Computed values

| formula | symmetry | system | method | remark | result |
|---|---|---|---|---|---|
| trigonal GeP | P-3m1 | - | rev-vdW-DF2 | - | polycrystalline shear modulus in the Voigt-Reuss-Hill approximation 32.14 GPa; isotropic Young's modulus in the Voigt–Reuss–Hill (VRH) scheme 77.35 GPa; elastic stiffness constant C11 136.0 GPa; elastic stiffness constant C12 29.90 GPa; elastic stiffness constant C13 27.35 GPa; elastic stiffness constant C33 34.87 GPa |
| orthorhombic Pb3Se4 | Pbam | - | MACE-MPA-0 (machine-learned potential) | doubtful: it relaxed to a cell whose proportions differ from the given one's by over 8% | average volume per atom 32 Å3/atom |
| tetragonal Zn5In2S8 | I-4m2 | +1.6% uniaxial strain along [110] | r²SCAN | - | average volume per atom 22 Å3/atom |
| C6H8N2Te2 | P21/c | at 4.5 GPa | r2SCAN+D3(BJ)-ATM | - | average volume per atom 10 Å3/atom |
| triclinic C26H18Se2 | P-1 | - | rVV10 | doubtful: the cell isn't fully relaxed | effective mass of electrons 8.22 mₑ |
| monoclinic Bi4SeSTe4 | Pm | - | OFR2 | - | harmonic mean of the directional hole effective masses 0.327 mₑ |
| monoclinic Ti2Nb4Mo8AlAg | C2/m | -0.8% uniaxial strain along [100] | r²SCAN | - | average volume per atom 16 Å3/atom |
| rhombohedral Zr2V2C3N | R-3m | - | r2SCAN+SOC | - | formation energy per atom -1.0 eV per atom |
| monoclinic XeC2O4F2 | C2/m | - | r2SCAN+D3(BJ) | - | polycrystalline shear modulus in the Voigt-Reuss-Hill approximation 3.29 GPa; isotropic Young's modulus in the Voigt–Reuss–Hill (VRH) scheme 8.80 GPa; ν_VRH 0.339 |
| orthorhombic Sr3ZrTiRuO9 | Amm2 | - | MACE-MPA-0 (machine-learned potential) | - | formation energy per atom -2.8 eV per atom |
| Pt7Ni4 | P-1 | +1% biaxial strain in the (010) plane | r²SCAN | - | calculated energy gap 0.0 eV |
| monoclinic SrHOI | C2/m | on the lattice of SrHOBr | PBE0-1/3 | - | calculated energy gap 6.9 eV |